GGA-PBEsol run on ordered Ga0.5Al0.5BN2 (space group P3m1), under biaxial strain of -1.5% in the (0001) plane finished: strain energy = 7.189 meV atom⁻¹, mean biaxial stress (tension positive) = -9.149 GPa